Simulation summary

Crystal & Symmetry & Case & Functional & Remark & Result \\
\hline
4H-silicon carbide & P6$_3$mc & diffusion of the $\mathrm{N_{C}}$-$\mathrm{v_{C}}$ complex, path: the lowest for long-range travel within one plane, charge +2 & hybrid DFT (HSE06) & a rival form or path lies close; the pair may not be bound; not checked against measurements & migration volume (positive if pressure raises the barrier) 3.8 Å³ \\
ferroelectric orthorhombic hafnium oxide & - & migration of the silicon interstitial, path: the lowest for long-range travel along one line, charge +4 & hybrid DFT (HSE06) & a rival form or path lies close; not checked against measurements & migration volume (positive if pressure raises the barrier) -2.7 Å³; slope of the migration barrier with tensile biaxial strain in the (001) plane 165 meV/%; slope of the migration barrier with tensile strain under uniaxial stress along [100] 100 meV/% \\
baddeleyite (zirconia) & - & migration of the gold interstitial, path: the lowest for long-range travel within one plane, charge +3 & DFT (PBEsol) & a rival form or path lies close; not checked against measurements & migration volume (positive if pressure raises the barrier) 20.9 Å³; slope of the migration barrier with tensile biaxial strain in the (001) plane 95 meV/%; slope of the migration barrier with tensile strain under uniaxial stress along [100] -40 meV/% \\
diamond cubic Si & Fd-3m & Cr migration by the interstitial mechanism, path: the lowest for long-range travel, charge +1 & DFT (PBEsol) & the same calculation in r2SCAN missed its lab check & migration volume (positive if pressure raises the barrier) 7.0 Å³; slope of the migration barrier with tensile biaxial strain in the (001) plane -49 meV/%; slope of the migration barrier with tensile strain under uniaxial stress along [110] (minimum over orientations) -34 meV/%; slope of the migration barrier with tensile strain under uniaxial stress along [110] (maximum over orientations) -12 meV/% \\